compound  space group  case  theory  remark  result
amorphous oxide with a metal composition of In:Ga:Zn = 1:3:6  -  O atom (bonded to 1 In, 1 Ga and 1 Zn; 2.85 Å from the defect) at an O vacancy holding one H (charge +1; as H on metal; the missing O was bonded to 1 Ga and 3 Zn; nearest metals Zn at 1.8 Å, Zn at 1.8 Å, Zn at 2.7 Å, Zn at 2.9 Å and Ga at 2.9 Å)  LAK on r²SCAN geometries  such values missed their lab check; a learned potential made the glass; includes a lasting rearrangement of the glass  ¹⁷O C_Q 5.50 MHz
hydroxylated monoclinic HfO2(001), with 7.6 bridging OH per nm²  -  Cl atom (bonded to Hf; one of 2 alike) of intact adsorbed HfCl4, coverage 0.95 per nm²  r²SCAN on r²SCAN+rVV10 geometries  partly dissociated, with a bond stretched by over 18%  Q_Bader of Cl (ground state) -0.61 e; Bader charge of Cl with the core hole (hole charge included) 0.09 e; ΔN_Bader of the adsorbate (core-hole state minus ground state, overestimates charge transfer) 0.22; max–min spread in initial-state Cl 2p3/2 chemical shifts among like atoms 0.19 eV
3R-MoS2  -  Rh incorporated on the Mo sublattice  r²SCAN+rVV10 with HSE06 band edges  a charge may not be stable  q_min (lowest stable charge state) -2 e
ordered AlSb0.125As0.875  F-43m, No. 216  C incorporated on the Al sublattice, ordered alloy, 16e site, 3 As + 1 Sb neighbours at a mean 2.49 Å  HSE06  this method missed its lab check on levels  ZPL position for hole capture by a center of charge 0 1.24 eV; lattice reorganization energy λ (h⁺ capture, initial q = 0) 0.15 eV; average phonon energy ⟨ħω⟩ for hole trapping at a defect of charge 0 36 meV; lower-bound estimate of the Huang–Rhys parameter S for hole trapping in charge state 0 4.2; classical nonradiative hole-trapping barrier (defect charge 0 before capture) 1.95 eV; luminescence band maximum for radiative capture of a hole by the defect with charge 0 1.09 eV
bare TiN(100) surface  -  surface Ti atom (bonded to 5 N, and to F of the adsorbate; level with the adsorbate-free surface's top heavy atom; one of 4 alike) beside the adsorbed product of the step WF6 → WF5* + F*, areal coverage of 0.86 per square nanometer  r²SCAN+rVV10  the program warned about the relaxation's electronic state; the product may have lower forms  min. Ti-N bond distance 2.06 Å; largest bonded Ti–N distance 2.18 Å; Ti(surface)-F(adsorbate) bond distance 2.07 Å
neutral hydrolysis in water of the Sn–O bond in the Sn silicate cluster model SnF3–OSi(OH)3  -  hydrolysis in pure water, 3 additional explicit water molecules  ωB97M-V/C-PCM//B3LYP-D4  this method missed its lab check; the metal has fewer neighbors than in many solids, so may react far more easily than its film; the metal may hold too few waters; ωB97M-V's barriers on metals are below measured ones; forms with a further bridge, which can be much lower, were left out  effective activation Gibbs energy at 25 °C (maximum rise above the lowest preceding minimum, reactants included) 61.6 kJ/mol; log₁₀(k_TST/s⁻¹) per bond (pure H₂O, 25 °C) 2.0
pristine (-111) facet of m-ZrO2  -  O atom (in C2F3O2; bonded to C, and to Zr of the surface; one of 2 alike) of reacted CF3COOH (split into C2F3O2 (on Zr) and H (on O)), areal coverage of 0.75 per square nanometer  PBEsol ΔSCF on r²SCAN+rVV10 geometries  its lab check passed, but had no case like this; other products may be lower  BE(O 1s) relative to E_vac of the surface prior to adsorption (single-line experimental calibration) 537.44 eV; O 1s CLS relative to the substrate component 2.10 eV
O* on chd-precovered Ru(10-15) (1.2 chd nm⁻²)  -  1.69 nm² cell, chd: 1,3-cyclohexadiene  rev-vdW-DF2  this method missed its lab check on clean surfaces; the clean surface's cell may differ in width  weakening of adsorption relative to the clean surface (positive if weaker) -0.06 eV
complexation equilibrium [FeBr(H2O)5]²⁺ + Br⁻ ⇌ [FeBr2(H2O)4]⁺ + H2O in water  -  -  r²SCAN-D4/SMD//B3LYP-D4 with 12 explicit outer waters  the same calculation in ωB97M-V/SMD missed its lab check; the method's mean absolute error on like measurements is 2.9 log units  log₁₀ K_bind (25 °C) -1.6
cyclo[CH(O)CHCHCHCH]* → C5H5* + O* on the Rh(100) surface  -  -  harmonic transition-state theory on r²SCAN+rVV10//rev-vdW-DF2  the same calculation in rev-vdW-DF2 missed its lab check on barriers  200 °C forward rate constant, log10(k/s⁻¹) 5.8; 300 °C forward rate constant, log10(k/s⁻¹) 7.1; 400 °C forward rate constant, log10(k/s⁻¹) 8.1; log10 of the backward rate constant in site⁻¹ s⁻¹ at 300 °C and unit coverages -2.4
interfacial Sc in the Mo(110)/Al2O3(0001) coincidence interface (alpha polymorph of Al2O3, Al-terminated)  -  1 solute per 0.77 nm², 11:4 surface unit cell match, twist angle 7.1°, Al2O3 strain 2.4% and -3.9%  r2SCAN  this method missed its lab check; an idealized interface, with no sites tried inside the Al2O3; the cell's two interfaces act on each other across the thin layer  solute-induced change in the work of separation per solute atom in the Rice-Wang model, solute on the Mo side after fracture (negative = embrittling) 1.17 eV; change in work of separation per unit area (solute on the Mo fracture surface) 0.24 J m⁻²
amorphous In-Ga-Zn oxide (In:Ga:Zn = 2:3:1)  -  Ga atom (bonded to 4 O; 2.99 Å from the defect) at interstitial H (charge +1; as a hydroxyl; nearest metals Ga at 2.3 Å, Ga at 2.6 Å, In at 2.6 Å, In at 3.0 Å and Ga at 3.0 Å)  r2SCAN  not checked against measurements; a learned potential made the glass; without the cell's charged background, about 0.2 eV higher per unit of positive charge; with the core hole its sign may differ  Ga 1s BE shift (initial state only) vs. mean Ga BE of the defect-free film 0.08 eV; initial-state Ga 1s core-level binding energy shift relative to the same atom in the defect-free structure 0.02 eV
adsorbate-free Cu(100)  -  surface Cu atom (bonded to H and 8 Cu; level with the adsorbate-free surface's top heavy atom; one of 6 alike) beside the adsorbed product of the step H2 → H* + H* (H2 dissociates at a bond to H), areal coverage of 0.99 per square nanometer  r²SCAN+rVV10  the product may have lower forms  bond distance R(Cu–H) 1.87 Å; smallest bonded Cu–Cu distance 2.49 Å; longest Cu–Cu bond length 2.53 Å
4H-SiC(0001) surface with each topmost Si atom terminated by one H atom  -  etch step (*C)3Si• + SF4(g) → (*C)3SiF + SF3(g) (the dangling bond taking F from SF4), cell area 0.98 nm²  HSE06-D3(BJ)//r²SCAN+rVV10 with a CCSD(T) cluster correction  not checked against measurements; on the hexagonally stacked one of this polytype's two terraces  adsorption energy E_ads before reaction (negative = exothermic) -0.18 eV; ΔE_rxn from isolated reactants to adsorbed products (before desorption) -2.89 eV
near-interface O vacancy in Al2SiO5/GaN(0001)  -  1.5 Å from interface 2 into the amorphous Al2SiO5, N-polar (000-1) GaN/Al2SiO5 interface, site with 2 Al + 1 Si neighbours  HSE06  one site in one model  net spin moment, q = 0 0.00 μB; d_min(Si-Al) across the vacancy, q = 0 2.69 Å
the reaction MoO2(acac)2* → MoO2(acac)* + acac* on Mo(110) precovered with 9.1 CO per nm²  -  1.75 nm² cell, acac: acetylacetonate  harmonic transition-state theory on RPBE//rev-vdW-DF2  DFT didn't follow the whole path; may be too fast, as any rise to the separated fragments isn't counted; the reactant is unbound in this method, so this means little  200 °C forward rate constant, log10(k/s⁻¹) -3.6; 300 °C forward rate constant, log10(k/s⁻¹) -0.7; 400 °C forward rate constant, log10(k/s⁻¹) 1.5
gas-phase oxidative addition of SiH2Cl2 to NiCl2 to form NiH(SiHCl2)Cl2  -  -  ωB97X-D3(BJ)  -  Ni partial charge in the first reactant (Hirshfeld scheme) 0.41 e; internuclear distance of the reacting Si–H bond in the second reactant 1.47 Å; Si–H Mayer bond order in the second reactant (reacting bond) 0.94; q(Si) (Hirshfeld, second reactant) 0.35 e
isolated slab with 6 metal-atom layers built from bulk P21/c HfO2 in the (-111) orientation  -  with 2 H2O taken up on each face, doped with 1 Si for Hf per 44 Å² cell, dopants in the middle layers  r²SCAN on r²SCAN+rVV10 geometries  not checked against measurements; sensitive to the arrangement of H  magnitude of the doping-induced change in the vacuum-level step 0.06 eV
bare GaN(10-10) surface  -  ordered monolayer of the carboxylic acid C11H5F17O2 (R-COOH → RCOO* + H*, R = 1H,1H,2H,2H-perfluorodecyl, H* on a surface anion)  BEEF-vdW on rev-vdW-DF2 geometries  not checked against measurements; a small difference, which magnifies errors  differential reaction energy per molecule from 2.03 to 2.43 molecules/nm² (negative = favorable) -4.6 eV; differential reaction energy per molecule from 2.43 to 3.04 molecules/nm² (negative = favorable) -4.8 eV
bare Ir(111)  -  ordered monolayer of the sulfonic acid C4H10O3S (R-SO3H → RSO3* + ½ H2, R = butyl), 4.49 molecules per nm², 2 per cell  rev-vdW-DF2  not checked against measurements  substrate work function before coating 5.79 eV
SiH2I adsorbed on Si-terminated CoSi2(111) precovered with 9.0 Cl per nm²  -  supercell area of 1.12 nm²  r²SCAN+rVV10//rev-vdW-DF2  the same calculation in rev-vdW-DF2 missed its lab check on clean surfaces; the surface itself rearranges; the layer rearranges into a higher form than its reference, and a lower one may exist; may include a further rebuilding of the surface  formation energy referenced to gas-phase SiH4, HI and H2 -0.09 eV; weakening of adsorption relative to the clean surface (positive if weaker) 1.86 eV
AlH2(iPr-amd) adsorbed on Al/Cu-terminated θ-CuAl2(101)  -  iPr-amd: N,N'-diisopropylacetamidinate  detailed balance with unit sticking on rev-vdW-DF2  this method missed its lab check on binding energies  common logarithm of the desorption rate coefficient k_des in s⁻¹ at 200 °C 5.0; common logarithm of the desorption rate coefficient k_des in s⁻¹ at 300 °C 7.4; common logarithm of the desorption rate coefficient k_des in s⁻¹ at 400 °C 9.1
Ge on Hf's site near the interface of amorphous HfO2 on amorphous InGaZn4O7  -  1.1 Å into the amorphous HfO2 from interface 1, at a site bonded to 5 O, Fermi level at the VBM of amorphous InGaZn4O7, against Ge and hcp Hf  HISS  one site in one model; includes a wider rearrangement of the stack; a hybrid's energy for a metal is a doubtful reference; not checked against measurements  formation energy, charge state +2 2.01 eV; formation energy, charge state 0 5.36 eV
amorphous oxide with a metal composition of In:Ga:Zn = 2:1:2  -  Ga atom (bonded to 5 O; 2.94 Å from the defect) at an O vacancy with one H 2.3 Å away (charge -1; as H on metal; the missing O was bonded to 2 In and 1 Zn; the metals nearest to the vacant site are In at 1.6 Å, In at 1.8 Å, Zn at 2.3 Å, Zn at 2.8 Å and Zn at 3.3 Å)  r2SCAN  not checked against measurements; a learned potential made the glass; metals trap two of the electrons, and in HSE06 such forms are almost never as stable as charge +1; without the cell's charged background, about 0.2 eV higher per unit of positive charge; with the core hole its sign may differ  Ga 1s BE shift (initial state only) vs. mean Ga BE of the defect-free film -0.11 eV; initial-state Ga 1s core-level binding energy shift relative to the same atom in the defect-free structure 0.04 eV